First-principles data

Ba3Sr2Mg [Cmmm]; r2SCAN; states at the Fermi level: 0.91 per eV per atom
Ru4Rh4Pt [I4/mmm]; r2SCAN; formation energy: -0.01 eV per atom